Simulation summary

F-terminated m-ZrO₂(1̄11) (18.0 F nm⁻²), ligand transfer F* + HBr → Br* + HF, which hands Br to a top Zr atom (originally bonded to 5 F and 3 O), 1.33 nm² surface cell by HSE06-D3(BJ)//r2SCAN+rVV10 (remark: r2SCAN+rVV10 missed its lab check on barriers; no saddle was found; the ligand ends on another atom; the starting site has a lower form; the surface is metastable, as it has a lower form) → activation barrier (from the adsorbed state) 0.53 eV